LAK on r²SCAN geometries run on amorphous indium gallium oxide with an atomic In:Ga ratio of 1:1, O atom (bonded to 1 In and 3 Ga at 1.86 to 2.17 Å), non-defective cell, melt-quench realization 2 (remark: such values missed their lab check; a learned potential made the glass) finished: ¹⁷O C_Q = -3.33 MHz
rev-vdW-DF2 run on splitting of adsorbed SiF4 into adsorbed SiF3 and one fluorine adatom on the silicon-terminated (10-11) plane of hexagonal MoSi2 finished: length of the breaking F-Si bond in the transition state = 1.76 Å, magnitude of the TS imaginary frequency with the slab atoms held fixed = 114 cm⁻¹, net charge on the adsorbate at the saddle point (Bader partitioning) = -0.42 e, ZPE correction to Ea,fwd = -0.04 eV